Simulation summary

a-SiO2 terminated by OH at an areal density of 4.1 nm⁻², band of the rock of SiH3 bonded to O (2 modes per cell) at the reacting site after the step O-H* + SiH3(NiPr2) → O-SiH3* + HNiPr2, 1.5 nm² cell / GGA-PBEsol (remark: not checked against measurements; one small patch, and a learned potential made the glass; the product may have lower forms; less sure, as it couples to atoms that were held; rough, from few k-points) / infrared intensity (per cell, summed over both in-plane directions) 160 km/mol